First-principles data

Calculations on an ordered monolayer of the phosphonic acid C18H39O3P (R-PO(OH)2 → RPO3H* + ½ H2, R = octadecyl) on Ni(111) (clean surface) (3.21 molecules per nm², 1 per cell) with BEEF-vdW on rev-vdW-DF2 geometries (remark: not checked against measurements) yield a reaction energy per molecule (from the uncoated surface and the gas, negative if favourable) of -2.12 eV and a work function of the uncoated surface of 5.26 eV.